First-principles data

Crystal & Space group & System & Theory & Remark & Average nearest-neighbor distance [Å] & z$_{max}$ − z$_{min}$ of the slab's atomic positions [Å] & Closest atom–atom distance [Å] \\
\hline
tetragonal Ta$_4$MoCr & P4/mmm, #123 & (110) facet, 8.9 Å thick film & r2SCAN & - & 2.627 & 6.742 & 2.549 \\
tetragonal Ni$_4$CuAl$_3$ & P4/mmm, #123 & (110) facet, 6.1 Å thick film & r2SCAN & - & 2.397 & 4.288 & 2.328 \\
orthorhombic WIrO$_4$ & Cmmm, #65 & (010) facet, 10.0 Å thick film & r2SCAN & - & 1.962 & 9.117 & 1.921 \\
rhombohedral Sn$_4$GeTe$_5$ & R$\bar{3}$m, #166 & (11$\bar{2}$0) facet, 6.6 Å thick film & PBEsol & doubtful: the cells may differ in a second way, such as a distortion that only some of them made, so their differences needn't come from the stated change & 2.880 & 5.311 & 2.531 \\